DFT results

| compound | symmetry | case | theory | result |
|---|---|---|---|---|
| HgK₂As | P6₃/mmc | -1% biaxial strain in the (10-10) plane | DFT (PBE) | electronic DOS in a window of about ±0.2 eV centered on the Fermi energy 0.486 states/eV per atom |
| TaHfS₂Te₂ | - | freestanding sheet | r2SCAN meta-GGA | electronic DOS in a window of about ±0.2 eV centered on the Fermi energy 0.465 states/eV per atom |
| zinc-blende tungsten mononitride | - | - | PW91 | electronic DOS in a window of about ±0.2 eV centered on the Fermi energy 0.921 states/eV per atom; mean Fermi speed 4.799 10⁵ m/s |
| WC-type niobium mononitride | - | - | WC | electronic DOS in a window of about ±0.2 eV centered on the Fermi energy 0.115 states/eV per atom |
| SnNiS₃ | R3m | - | DFT-LDA | electronic DOS in a window of about ±0.2 eV centered on the Fermi energy 0.498 states/eV per atom |
| Pd₅Sc | F4̄3m | - | DFT (PBE) | electronic DOS in a window of about ±0.2 eV centered on the Fermi energy 0.830 states/eV per atom |
| NbTaC | P3m1 | +1.5% biaxial strain in the (0001) plane, other dimensions held | DFT (PBE) | electronic DOS in a window of about ±0.2 eV centered on the Fermi energy 0.303 states/eV per atom |
| FeB-type TiSi | Pnma | - | DFT (PBEsol) | electronic DOS in a window of about ±0.2 eV centered on the Fermi energy 0.298 states/eV per atom |
| Ge3Si2C | Imm2 | +3% uniaxial strain along [001] | DFT (PBEsol) | electronic DOS in a window of about ±0.2 eV centered on the Fermi energy 0.082 states/eV per atom |
| VGe3 | Pm-3n | +0.8% uniaxial strain along [111] | DFT (PBEsol) | electronic DOS in a window of about ±0.2 eV centered on the Fermi energy 0.578 states/eV per atom; spin polarization near the Fermi level -37.07 %; maximum atom-resolved spin moment 1.409 μB; strain energy 0.000 meV atom⁻¹; tension-positive uniaxial stress -0.022 GPa |
| WTaTi | Imma | - | DFT (PBEsol) | electronic DOS in a window of about ±0.2 eV centered on the Fermi energy 0.928 states/eV per atom; arithmetic mean of the Voigt and Reuss shear moduli 66.62 GPa; polycrystalline Young's modulus (Hill) 180.8 GPa |
| OsZnSrO₄ | I4mm | at 6 GPa | r2SCAN+SOC | electronic DOS in a window of about ±0.2 eV centered on the Fermi energy 0.389 states/eV per atom |
| WC-type molybdenum mononitride | P6̄m2 | - | r2SCAN meta-GGA | electronic DOS in a window of about ±0.2 eV centered on the Fermi energy 0.536 states/eV per atom; mean Fermi speed 6.409 10⁵ m/s |
| HgPbSSe | Pmm2 | at 4.5 GPa | DFT (PBEsol) | electronic DOS in a window of about ±0.2 eV centered on the Fermi energy 0.219 states/eV per atom; mean Fermi speed 7.913 10⁵ m/s |
| Zn₄SnO₅ | Imm2 | - | DFT (PBEsol) | electronic DOS in a window of about ±0.2 eV centered on the Fermi energy 0.033 states/eV per atom |
| InBAsSb | Pm | - | r2SCAN meta-GGA | electronic DOS in a window of about ±0.2 eV centered on the Fermi energy 0.289 states/eV per atom |